DFT results

| Formula | Space group | Theory | Result |
|---|---|---|---|
| α-Hf(HPO₄)₂·H₂O | - | r2SCAN+rVV10 shifted to the HSE06 gap | RI at 589 nm (close to the ab-plane normal) 1.62; refractive index at 589 nm for light polarized along b 1.64; refractive index n at 4° from [100] (λ = 589 nm) 1.64 |
| NbIr6Al5 | Immm | DFT-r2SCAN | plasma energy 4.60 eV; rms band velocity at the Fermi level 7.02 ×10⁵ m/s; electrical resistivity times electron MFP 16.8 ×10⁻¹⁶ Ω m²; minimum plasma energy ħω_p 2.21 eV; maximum plasma energy ħω_p 7.13 eV; product of bulk resistivity and mean free path (ρ_0λ) along the optimal axis 7.13 ×10⁻¹⁶ Ω m² |
| Y2Ni4AuGe3 | P-4m2 | DFT-r2SCAN | λ at the reflectance dip 400 nm; reflectivity at the dip 36 % |
| La3GaO | C2/m | r2SCAN+rVV10 | elastic stiffness C11 49.3 GPa; elastic stiffness C12 30.4 GPa; elastic stiffness C13 21.1 GPa; elastic stiffness C22 88.4 GPa; elastic stiffness C23 24.7 GPa; elastic stiffness C33 64.8 GPa |
| WMo₃Se₄S₄ | P6̄m2, no. 187 | r2SCAN+rVV10 | DOS effective mass m_d* of the conduction band 2.0 m0; effective density of states for electrons at T = 300 K 6.9e+19 cm⁻³; ΔE to next CB 0.00 eV; hole mass 0.99 m0; m_h* (DOS) 0.99 m0; effective DOS N_v (T = 300 K) 2.5e+19 cm⁻³ |
| La₂YGe₂ | P4/mbm, no. 127 | DFT-r2SCAN | theoretical bandgap 0.00 eV |
| Mg2PtO4 | Imma | DFT-r2SCAN | avg. Bader vol. (Mg) 4.9 Å³; avg. Bader vol. (Pt) 12.6 Å³; avg. Bader vol. (O) 13.8 Å³ |
| Ti₂Ni₂Au | P4/mbm, no. 127 | DFT-r2SCAN | volume 13.9 Å³/atom |
| Li3AsSe4 | Pmn21 | r2SCAN shifted to the HSE06 gap | n(0) 2.26; optical dielectric constant 5.12; n at 589 nm 2.45; birefringence Δn at long wavelengths 0.036; Δn(589 nm) 0.057; direct absorption edge (α = 1 μm⁻¹) 2.67 eV |
| La₃Pd₈Zn | R3m, no. 160 | DFT-r2SCAN | Zn 3d orbital occupancy per atom 10; E_F-referenced center of mass of the occupied Zn 3d partial DOS -7.42 eV |
| Ag₂ScInO₄ | P3̄m1, no. 164 | DFT-r2SCAN | Ag 4d orbital occupancy per atom 9.7; VBM-referenced center of mass of the occupied Ag 4d partial DOS -2.81 eV; Sc 3d orbital occupancy per atom 1.2; VBM-referenced center of mass of the occupied Sc 3d partial DOS -3.28 eV; In 5s orbital occupancy per atom 0.5; VBM-referenced center of mass of the occupied In 5s partial DOS -5.55 eV |
| Ba₂PbThO₆ | P2₁/c, no. 14 | DFT-r2SCAN | b-axis hole effective mass 0.76 m0; a-axis hole effective mass 1.0 m0; hole effective mass perpendicular to the ab plane 2.8 m0 |
| RhAsSe | Pca2₁, no. 29 | DFT-r2SCAN | nearest-neighbour bond length d(As–Se) 2.43 angstrom; nearest-neighbour bond length d(Rh–As) 2.45 angstrom |
| Ce3NiSiS7 | P63 | DFT-r2SCAN | on-site magnetic moment m_Ce 0.90 μB; on-site magnetic moment m_Ni -0.69 μB |
| InZr₄S₈ | F4̄3m, no. 216 | DFT-r2SCAN | avg. Bader vol. (In) 19.9 Å³; avg. Bader vol. (Zr) 13.2 Å³; avg. Bader vol. (S) 28.5 Å³ |
| GdYbS₃ | Cmcm, no. 63 | DFT-r2SCAN | maximum local spin magnetic moment μ_spin within a sphere 6.97 μB; energy difference E_non-AM − E_AM between the most stable non-altermagnetic and altermagnetic orders -7.6 meV per magnetic atom |